Calculated properties

[DFT-r2SCAN] tetragonal MgNiP in I4₁md: heat of formation = -0.6 eV per atom
[DFT-PBE] triclinic MnGa₃O₆ in P1̄: heat of formation = -1.7 eV per atom
[r2SCAN+U] LiVTc2O6 in R3: heat of formation = -2.0 eV per atom
[DFT-r2SCAN] CsTl2F3 in P31: heat of formation = -2.2 eV per atom
[DFT-r2SCAN] rhombohedral MnVO₂ in R3̄m: heat of formation = -2.1 eV per atom
[DFT-r2SCAN] orthorhombic ZrTi₂CuN in Cmcm: heat of formation = -0.9 eV per atom
[DFT-r2SCAN] tetragonal EuMgSiO₄ in I4̄: heat of formation = -3.0 eV per atom
[DFT-r2SCAN] rhombohedral W₉Os₂C₇ in R3̄m: heat of formation = -0.1 eV per atom
[r2SCAN0] orthorhombic CsMgAlF₆ in Imma: heat of formation = -3.9 eV per atom
[DFT-r2SCAN] tetragonal MgBe₃H₈ in P4̄: heat of formation = -0.1 eV per atom
[DFT-PBE] orthorhombic RbCuZrS₃ in Cmcm: heat of formation = -1.3 eV per atom
[DFT-r2SCAN] orthorhombic LuBiF₆ in Pmc2₁: heat of formation = -3.5 eV per atom